Calculated properties

- GeSi₂ in P2/m, neutral germanium vacancy defect (site 2 of 2), 48-site supercell, μ_Ge at the Ge-rich limit: SevenNet-0 (machine-learned potential) energy of formation 2.12 eV
- Mg₃Pd₄Al₂ in P-3m1, neutral magnesium vacancy defect (8-fold site), 36-atom simulation cell, with respect to the elemental phases: r²SCAN energy of formation 1.99 eV
- YPt₅As in P4/mmm, neutral platinum vacancy defect (10-fold site), 28-atom simulation cell, with respect to the elemental phases: r2SCAN+D3(BJ)+SOC (remark: doubtful: it includes the strain energy of another functional's geometry) energy of formation 1.38 eV
- Ca₆NbO₈ in I4/mmm, neutral carbon at an interstitial site, 30-atom simulation cell, with respect to the elemental phases: GGA-PBEsol energy of formation 1.39 eV